r2SCAN meta-GGA run on K2 S1 Sn1 Te2 (P3m1, trigonal) finished: D(E) averaged from about 0.2 eV below to about 0.2 eV above E_F = 0.703 states/eV per atom, elastic tensor component C11 = 28.09 GPa, elastic tensor component C12 = 31.23 GPa, elastic tensor component C13 = 17.41 GPa, elastic tensor component C33 = 53.80 GPa, elastic tensor component C44 = 16.99 GPa
r2SCAN meta-GGA run on Al1 Ti2 (I4/mmm, tetragonal) finished: D(E) averaged from about 0.2 eV below to about 0.2 eV above E_F = 0.563 states/eV per atom, average electron speed at the Fermi level = 3.563 10⁵ m/s, isotropically averaged Drude plasma energy = 3.632 eV, ħω_p,ab = 4.279 eV, c-axis unscreened plasma energy = 1.716 eV, product of resistivity and electron mean free path, averaged over directions = 15.75 10⁻¹⁶ Ω m²
DFT-LDA run on N1 Zr2 (P-3m1, trigonal) finished: D(E) averaged from about 0.2 eV below to about 0.2 eV above E_F = 1.018 states/eV per atom, average electron speed at the Fermi level = 2.565 10⁵ m/s
DFT-LDA run on Ba1 Mg1 (Pm-3m, cubic) finished: D(E) averaged from about 0.2 eV below to about 0.2 eV above E_F = 0.844 states/eV per atom, average electron speed at the Fermi level = 4.972 10⁵ m/s
TPSS run on TaNb2SiC4 (P3m1), at 4.5 GPa finished: D(E) averaged from about 0.2 eV below to about 0.2 eV above E_F = 0.425 states/eV per atom
DFT (PBEsol) run on Al1 Zn1 Zr1 (I4mm, tetragonal) finished: D(E) averaged from about 0.2 eV below to about 0.2 eV above E_F = 0.580 states/eV per atom, average electron speed at the Fermi level = 4.651 10⁵ m/s, G_VRH = 37.98 GPa, Hill-averaged Young's modulus = 101.6 GPa, elastic tensor component C11 = 150.6 GPa, elastic tensor component C12 = 83.67 GPa
WC run on Au1 Pt2 Y2 (Immm, orthorhombic) (remark: doubtful: the average over energy may be far from the value at the Fermi level itself, and can even change the other way) finished: D(E) averaged from about 0.2 eV below to about 0.2 eV above E_F = 0.460 states/eV per atom
DFT (PBEsol) run on Al2 Cu1 (Cmmm, orthorhombic) finished: D(E) averaged from about 0.2 eV below to about 0.2 eV above E_F = 0.354 states/eV per atom, isotropically averaged Drude plasma energy = 9.795 eV, product of resistivity and electron mean free path, averaged over directions = 6.410 10⁻¹⁶ Ω m²
r2SCAN meta-GGA run on Zr2MoCu (P4/mmm), on the lattice of Zr2MoAu finished: D(E) averaged from about 0.2 eV below to about 0.2 eV above E_F = 0.933 states/eV per atom, average electron speed at the Fermi level = 3.665 10⁵ m/s
HSE06 hybrid DFT run on Ni7 Zn1 (Fm-3m, cubic) finished: D(E) averaged from about 0.2 eV below to about 0.2 eV above E_F = 0.256 states/eV per atom, spin polarization near the Fermi level = 5.21 %, highest spin magnetic moment among all atomic sites = 1.089 Bohr magnetons
rev-vdW-DF2 run on TaVGa2 (Amm2) finished: D(E) averaged from about 0.2 eV below to about 0.2 eV above E_F = 0.361 states/eV per atom, average electron speed at the Fermi level = 3.451 10⁵ m/s
WC run on Mg1 Rh5 (R32, rhombohedral), -1.2% biaxial strain in the (0001) plane finished: D(E) averaged from about 0.2 eV below to about 0.2 eV above E_F = 1.422 states/eV per atom
AM05 run on Hf3 N1 Ta1 (Pm-3m, cubic) finished: D(E) averaged from about 0.2 eV below to about 0.2 eV above E_F = 0.577 states/eV per atom
rVV10 run on Bi1 In2 Sb1 Te6 (Cm, monoclinic), +4.5% shear strain between [100] and [010] (remark: doubtful: the k-mesh, or the interpolation on it, may be too coarse) finished: D(E) averaged from about 0.2 eV below to about 0.2 eV above E_F = 0.176 states/eV per atom
DFT (PBEsol) run on Pt2PdGa (Fmmm) finished: D(E) averaged from about 0.2 eV below to about 0.2 eV above E_F = 0.572 states/eV per atom, G_VRH = 62.28 GPa, Hill-averaged Young's modulus = 170.9 GPa, ν (Hill average) = 0.372, v_L (polycrystal) = 4.364 km s⁻¹, v_t (polycrystal) = 1.968 km s⁻¹
HSE06 hybrid DFT run on ScPtCuIn (F-43m), on the lattice of ScPtPdIn finished: D(E) averaged from about 0.2 eV below to about 0.2 eV above E_F = 0.413 states/eV per atom, average electron speed at the Fermi level = 6.904 10⁵ m/s
HSE06 hybrid DFT run on Ge3 Pd1 Sr1 (I4mm, tetragonal), at 5 GPa (remark: doubtful) finished: D(E) averaged from about 0.2 eV below to about 0.2 eV above E_F = 0.295 states/eV per atom
DFT-LDA run on CmCo2 (Fd-3m, cubic), on the lattice of CmPt2 finished: D(E) averaged from about 0.2 eV below to about 0.2 eV above E_F = 1.604 states/eV per atom, spin polarization near the Fermi level = -75.03 %, highest spin magnetic moment among all atomic sites = 6.452 Bohr magnetons
DFT-LDA run on ScCu2In3 (P6/mmm) finished: D(E) averaged from about 0.2 eV below to about 0.2 eV above E_F = 0.396 states/eV per atom
PBEsol+SOC run on Co1 Cu1 Pd1 (Imm2, orthorhombic) finished: D(E) averaged from about 0.2 eV below to about 0.2 eV above E_F = 1.198 states/eV per atom, highest spin magnetic moment among all atomic sites = 1.807 Bohr magnetons, magnitude of the largest atomic orbital magnetic moment = 0.099 Bohr magnetons
r2SCAN+rVV10 run on CdZrCu4 (F-43m) finished: D(E) averaged from about 0.2 eV below to about 0.2 eV above E_F = 0.197 states/eV per atom
r2SCAN meta-GGA run on Sn1 Ta3 (P4/mmm, tetragonal) finished: D(E) averaged from about 0.2 eV below to about 0.2 eV above E_F = 0.786 states/eV per atom, average electron speed at the Fermi level = 3.331 10⁵ m/s, isotropically averaged Drude plasma energy = 4.078 eV, ħω_p,ab = 3.775 eV, c-axis unscreened plasma energy = 4.624 eV, product of resistivity and electron mean free path, averaged over directions = 11.69 10⁻¹⁶ Ω m²
MS-PBEl run on Hg1 Ta5 (P4/mmm, tetragonal) finished: D(E) averaged from about 0.2 eV below to about 0.2 eV above E_F = 1.058 states/eV per atom
r2SCAN+SOC run on Ag4Zn2InGa (Cmmm) finished: D(E) averaged from about 0.2 eV below to about 0.2 eV above E_F = 0.275 states/eV per atom
TPSS run on Au1 Ti3 (I4/mmm, tetragonal), on the lattice of Ti3Cu finished: D(E) averaged from about 0.2 eV below to about 0.2 eV above E_F = 1.316 states/eV per atom
DFT (PBEsol) run on Hf1 Se3 Te3 Zr2 (Cm, monoclinic) finished: D(E) averaged from about 0.2 eV below to about 0.2 eV above E_F = 0.219 states/eV per atom
r2SCAN+D3(BJ) run on Cu4 Si1 (I-42m, tetragonal) finished: D(E) averaged from about 0.2 eV below to about 0.2 eV above E_F = 0.152 states/eV per atom
r2SCAN meta-GGA run on Ge1 N1 Zn3 (Pm-3m, cubic) finished: D(E) averaged from about 0.2 eV below to about 0.2 eV above E_F = 0.422 states/eV per atom
DFT-LDA run on Pd2Si (P-62m) finished: D(E) averaged from about 0.2 eV below to about 0.2 eV above E_F = 0.212 states/eV per atom
DFT (PBEsol) run on VCu3 (I4/mmm), on the lattice of VNi3 finished: D(E) averaged from about 0.2 eV below to about 0.2 eV above E_F = 1.019 states/eV per atom, average electron speed at the Fermi level = 2.054 10⁵ m/s, spin polarization near the Fermi level = 9.03 %, highest spin magnetic moment among all atomic sites = 0.503 Bohr magnetons, isotropically averaged Drude plasma energy = 3.648 eV, ħω_p,ab = 4.045 eV
HSE06 hybrid DFT run on Mo2 O3 (R-3c, rhombohedral), +1% uniaxial strain along [11-20] finished: D(E) averaged from about 0.2 eV below to about 0.2 eV above E_F = 0.107 states/eV per atom
HSE06 hybrid DFT run on VP4 (C2/c), -0.8% biaxial strain in the (100) plane finished: D(E) averaged from about 0.2 eV below to about 0.2 eV above E_F = 0.298 states/eV per atom, strain energy per atom = 1.535 meV/atom, mean biaxial stress (tension positive) = -2.093 GPa